formula & space group & case & theory & remark & result \\
\hline
Ta$_{48}$Si$_{12}$N$_{40}$ in the amorphous state & - & structure obtained by quenching the liquid & DFT (PBEsol) & a learned potential made the glass & density of states at the Fermi level 0.36 states/(eV atom) \\
aluminum (Al) & Fm$\bar{3}$m & free-standing [100] nanowire (d = 0.45 nm), 4 atoms per unit cell & r2SCAN meta-GGA & magnetic here, unlike the bulk, perhaps spuriously; another spin state competes & density of states at the Fermi level (broadened, with the Fermi level inside its gap) 0.0592 states/(eV atom) \\